180° domain wall of (010) orientation in HfO2 in its polar orthorhombic Pca2_1 structure, Pbca-like wall (tetragonal mode reversed, polar layers in register), εa = 0%, εb = +3% / HSE06 on r2SCAN+rVV10 geometries (remark: not checked against measurements) / domain wall energy: 4.5 mJ/m²